Computed values

Ga₂MgSiAs₄ (space group I4̄2m) by HSE06+SOC => 900 K thermoelectric power (TEP) without doping -496 uV/K
SrCl2·6H2O (space group P321), holes by r2SCAN+SOC => (S²σ/τ)_max at T = 300 K 12 ×10¹⁰ W/(m K² s), (S²σ/τ)_max at T = 600 K 17 ×10¹⁰ W/(m K² s), (S²σ/τ)_max at T = 900 K 17 ×10¹⁰ W/(m K² s)
SnGa₂MgN₄ (space group I4̄2m) by r²SCAN (remark: signs depend on the cell's orientation) => piezoelectric constant d14 4.4 pC/N, piezoelectric constant d36 3.3 pC/N
HgLi₃ (space group Fm3̄m) by r²SCAN => median phonon energy weighted by contribution to the resistivity at 77 K 4.6 meV
In₃Pt₂PdY₃ (space group P6̄2m) by r²SCAN => intrinsic resistivity at 300 K 40.0 μΩ cm
CrCoNiO₄ (space group P4₁22) by r2SCAN+U => u_rms of Ni along c at 298 K 0.063 Å, 298 K rms displacement ⟨u_⊥c²⟩^(1/2) of nickel atoms 0.064 Å, u_rms of Co along c at 298 K 0.061 Å, 298 K rms displacement ⟨u_⊥c²⟩^(1/2) of cobalt atoms 0.071 Å, u_rms of Cr along c at 298 K 0.058 Å, 298 K rms displacement ⟨u_⊥c²⟩^(1/2) of chromium atoms 0.061 Å
Zn₂TeSe (space group P3m1), at 300 K by r2SCAN+rVV10 => percentage ratio of third-order to harmonic forces under classical thermal sampling 22, four-phonon scattering as a percentage of all scattering of heat-carrying phonons 18, 100 × κC/(κP + κC) 0.00
TiNdO₃ (space group Pnma), at 300 K by r2SCAN+U => wavenumber below which modes carry 50% of the heat in a polycrystal with 100 nm grains 75 cm⁻¹, wavenumber below which modes carry 90% of the heat in a polycrystal with 100 nm grains 317 cm⁻¹
BaSn₂O₄H₂ (space group P2₁/m), n-type carriers by r2SCAN+SOC => Seebeck coefficient at 900 K and a carrier concentration of 1e+18 cm⁻³ -688 uV/K, Seebeck coefficient at 900 K and a carrier concentration of 1e+19 cm⁻³ -490 uV/K, Seebeck coefficient at 900 K and a carrier concentration of 1e+20 cm⁻³ -296 uV/K, Seebeck coefficient at 900 K and a carrier concentration of 1e+21 cm⁻³ -127 uV/K
AgY₂P₂O (space group C2/m), holes in the valence band by HSE06+SOC => Seebeck coefficient at 600 K and a carrier concentration of 1e+18 cm⁻³ 96 uV/K, Seebeck coefficient at 600 K and a carrier concentration of 1e+19 cm⁻³ 346 uV/K, Seebeck coefficient at 600 K and a carrier concentration of 1e+20 cm⁻³ 197 uV/K, Seebeck coefficient at 600 K and a carrier concentration of 1e+21 cm⁻³ 59 uV/K
ReTeS (space group F-43m), holes by HSE06+SOC => (S²σ/τ)_max at T = 300 K 4.9 ×10¹⁰ W/(m K² s), (S²σ/τ)_max at T = 600 K 13 ×10¹⁰ W/(m K² s), (S²σ/τ)_max at T = 900 K 24 ×10¹⁰ W/(m K² s)
Sr8N4S (space group F-43m) by r2SCAN+rVV10 => vibrational free energy at 50 K 33 meV per atom, vibrational free energy at 100 K 29 meV per atom, vibrational free energy at 200 K 10 meV per atom, vibrational free energy at 298 K -20 meV per atom, vibrational free energy at 600 K -154 meV per atom, vibrational free energy at 1000 K -390 meV per atom